Br₃Cl₂GeIRb₂ (Cm, monoclinic), Cm ordering, 50% unlike pairs by DFT-r2SCAN (remark: doubtful: it includes the strain energy of another functional's geometry) => total energy with respect to the Cm configuration with 60% unlike-atom pairs -1.472 meV atom⁻¹